Calculated properties

Formula & Symmetry & System & Functional & Remark & Result \\
\hline
α-Al2O3 & R-3c & F on O's site next to Ga on Al's site, charge 0, spin 1/2, about C1 symmetry, nucleus: O with 3 Al at 1.82 to 1.94 Å and 1 Ga at 1.93 Å, 1.93 Å from the atom with the most spin & PBEsol on HSE06 geometries & this charge is never the stable one & a_iso(¹⁷O) -103 MHz; electron–nuclear dipolar coupling constant T for ¹⁷O (A∥ = A_iso + 2T) -13.0 MHz; oxygen-17 quadrupole coupling constant (QCC) 2.32 MHz; net unpaired spin inside the atomic Voronoi polyhedron 0.088 electrons \\
zircon-type ZrSiO₄ & - & oxygen monovacancy complexed with hydrogen at an interstitial site (V(O)–Hᵢ), charge -3, atom: Si with 3 O at 1.74 to 1.77 Å and 1 H at 1.76 Å, 1.3 Å from the defect & r2SCAN meta-GGA & - & ground-state Bader charge of Si 1.78 e; Bader charge difference Δq of Si (defective minus pristine crystal) -1.41 e \\
freestanding (110)-oriented tetragonal ZrO₂ (P42/nmc) thin film with a thickness of 8 cation layers & - & indexing cell 3.6 Å × 3.6 Å × 5.2 Å, H₂O uptake of 2 per 26 Å² per side & LDA on r2SCAN+rVV10 geometries & the same calculation in r2SCAN+rVV10 missed its lab check; the bare film is only metastable & adsorption energy per H₂O relative to the bare film (negative if favorable) -2.236 eV \\
amorphous In-Ga oxide (In:Ga = 1:2) & - & O atom (bonded to 1 In and 2 Ga; 3.32 Å from the defect) at interstitial H (charge +1; as a hydroxyl; nearest metals Ga at 2.3 Å, Ga at 2.5 Å, Ga at 2.6 Å, In at 2.8 Å and In at 2.9 Å) & HSE06 on r2SCAN geometries & such values missed their lab check; a learned potential made the glass & nuclear quadrupole coupling constant C_Q of ¹⁷O 6.17 MHz \\
CH₂CHCCH₂* on O-precovered Rh(211), 5.6 O nm⁻² & - & periodic surface cell of 1.07 square nanometres & rev-vdW-DF2 & the layer rearranges into a higher form than its reference, and a lower one may exist; the search may have missed a lower arrangement of the layer & minimum bond length from adsorbed-species carbon to surface rhodium 2.07 angstrom; C–H bond length in the adsorbate 1.10 angstrom; maximum C-C bond length within the adsorbate 1.47 angstrom \\
amorphous multicomponent oxide with In, Ga and Zn cations in a mole ratio of 1:4:1 & - & O atom (bonded to 2 In, 1 Ga and 1 Zn; 2.68 Å from the defect) at an O vacancy (charge 0; the missing O was bonded to 1 In and 2 Ga; nearest metals In at 1.2 Å, Ga at 1.6 Å, Ga at 3.2 Å, Ga at 3.3 Å and Ga at 3.4 Å) & HSE06 on r2SCAN geometries & such values missed their lab check; a learned potential made the glass; includes a lasting rearrangement of the glass & nuclear quadrupole coupling constant C_Q of ¹⁷O -2.97 MHz \\
the reaction RuCl2(CO)3* → RuCl(CO)3* + Cl* on Ru(0001) precovered with 3.9 CH3 per nm² & - & 1.02 nm² cell & harmonic transition-state theory on rev-vdW-DF2 & this method missed its lab check on clean surfaces' barriers; may be too fast, as any rise to the separated fragments isn't counted & log10 γ (reaction probability per gas-phase collision with the surface, no blocking by the layer, 300 °C) 0.0 \\
β-Si₃N₄(0001) carrying 6.0 nm⁻² NH₂ and 6.0 nm⁻² NH, NH₂-to-F exchanged at 6.0 nm⁻² & - & one impact of a neutral 25 eV Ar atom, 0° off-normal, 0 K slab, initial line of flight 0.14 Å from H (0.7 Å above z = 0) and 0.53 Å from N (0.2 Å below), depth z positive into the slab from the outermost host atom & r2SCAN molecular dynamics & one trajectory, not a mean & depth of the projectile at t = 43.9 fs -0.42 angstrom; depth of the projectile at t = 73.1 fs -0.16 angstrom; depth of the projectile at t = 114.6 fs -1.02 angstrom; depth of the projectile at t = 144.5 fs -2.14 angstrom; depth of the projectile at t = 158.2 fs -2.69 angstrom; depth of the projectile at t = 185.9 fs -3.83 angstrom \\